Within GGA-PBEsol, MgAgSb (F-43m) is found to have a lattice parameter a of 6.471 Å, a ρ of 6.224 g/cm3, an avg. NN distance rNN of 2.802 Å and a shortest interatomic distance of 2.802 Å.
A Mg substitutional on Al in ScAlO3 (scandium aluminate) (No. 161) (1/8 substitution) was studied in GGA-PBEsol, where its lattice parameter a equals 5.093 Å, its lattice parameter c equals 13.26 Å, its doped-site bond distance d_avg, averaged over the 6 nearest neighbours equals 2.045 Å and its change in cell volume per atom equals 1.844 %.